At the r2SCAN level, In5As3Sb2 (space group R3m) shows a frequency of the lowest Γ-point optical mode (negative values denote imaginary frequencies) of 27.24 cm⁻¹, a Tr(κ$_{L}$)/3 at 300 K of 11.25 W m-1 K-1, a κ$_{L}$ perpendicular to c at 300 K of 11.80 W m-1 K-1 and an average lattice thermal conductivity of the isotopically pure crystal at 300 K of 11.29 W m-1 K-1. At the GW (G₀W₀@PBEsol) level, monoclinic Cl$_{2}$HfI$_{4}$K$_{2}$ (space group C2/m, #12) shows a calculated lowest direct bandgap of 4.069 eV.